Simulation summary

Formula & Case & Functional & Remark & Hf 4f7/2 CLS (reference: Hf coordinated to 3 N and 5 C in a free CpHf(NMe2)3 molecule) [eV] \\
\hline
amorphous HfO$_{2}$ bearing 6.7 OH groups per square nanometer & Hf atom (bonded to 3 N and 5 C, and to O of the surface) of intact adsorbed HfCp(NMe2)3, surface concentration Γ = 0.84 nm⁻² & HSE06 ΔSCF on r2SCAN+rVV10 geometries & not checked against measurements; one small patch, and a learned potential made the glass; at best metastable, as a reacted form is lower; a bond of the surface opens; less sure for a transition metal in a compound & 0.23 \\